First-principles data

Within DFT-PBE, monoclinic In4S5Se (space group C2, #5) (+2.4% biaxial strain in the (010) plane, other dimensions held) is found to have a calculated energy gap of 0.00 eV.